First-principles data

crystal	symmetry	system	theory	result
ordered Hg0.5Zn0.5I2	I41cd, no. 110	(112) slab	r2SCAN	surface energy per unit area 0.10 J/m^2
TaIr2	I41/amd, no. 141	-	r2SCAN	enthalpy of formation -0.73 eV per atom
Sb2Se2S	P63mc, no. 186	-	r²SCAN+rVV10	ρ 5.47 g/cm3; energy relative to competing phases 24 meV per atom; E_coh per atom 3.09 eV per atom
LiCu2Bi8As	P3m1, no. 156	-	rev-vdW-DF2	ρ 8.86 g/cm3; energy relative to competing phases 114 meV per atom; D(EF) 0.204 per eV per atom
K2CuOsO6	I4/mmm, no. 139	-	r²SCAN+U	elastic shear modulus 48 GPa; E-modulus 121 GPa
Li3CdZn2In3As3P3	Pmm2, no. 25	carriers: both	HSE06 with spin-orbit coupling where it matters, averaged at 300 K	avg. mh* at the HSE06 level 0.25 mₑ
Os4Si3	Pnma	-	PBEsol	slope of wavenumber versus pressure for the highest mode at the Brillouin zone centre 2.34 cm⁻¹ per GPa; mode Grüneisen parameter of the highest-frequency zone-center phonon 1.71; pressure slope dν/dP of the highest-wavenumber Raman band 2.34 cm⁻¹ per GPa; minimum Grüneisen parameter of zone-center modes above 50 cm⁻¹ -1.47; B (hydrostatic compression) 304 GPa; frequency of the highest optical mode at q = 0 neglecting LO–TO splitting 417 1/cm
Na3Ni2SbO6	C2/m, no. 12	-	r²SCAN+U	maximum magnetic moment on an individual atom 1.70 μ_B; magnetic polarization J 0.00 T; E(lowest non-FM order) − E(FM) -2 meV per magnetic atom